Calculated properties

1. La3Cu2Zn in No. 123, (1 1 0) surface, 7.7 Å thick: vdW-DF3-opt2 (remark: doubtful: it includes the strain energy of another functional's geometry) surface energy γ 0.97 J/m^2
2. HfSnS3Se in No. 44, (1 1 0) surface, 10.4 Å thick: r2SCAN+SOC (remark: doubtful: it includes the strain energy of another functional's geometry) surface energy γ 0.40 J/m^2
3. TaMnGe in No. 189, (10-10) surface, 11.1 Å thick: r2SCAN (remark: doubtful) surface energy γ 2.25 J/m^2
4. FePt4Zn in No. 123, (1 1 0) surface, 5.8 Å thick: HSE03 (remark: doubtful: it includes the strain energy of another functional's geometry) surface energy γ 1.92 J/m^2
5. Sc2CoAl4Ge2 in I4/mmm, (100) surface, 4.0 Å film: HISS (remark: doubtful: it includes the strain energy of another functional's geometry) surface energy γ 1.63 J/m^2
6. BeHgS2 in No. 31, (0 1 0) surface, 22.9 Å thick: HSE06 surface energy γ 0.28 J/m^2
7. Hg2STe in No. 122, (1 1 0) surface, 8.8 Å thick: r2SCAN+SOC (remark: doubtful: it includes the strain energy of another functional's geometry) surface energy γ 0.16 J/m^2
8. Cr2TeO6 in P42/mnm, (001) surface, 18.3 Å film: r2SCAN+rVV10 (remark: doubtful: it includes the strain energy of another functional's geometry) surface energy γ 1.91 J/m^2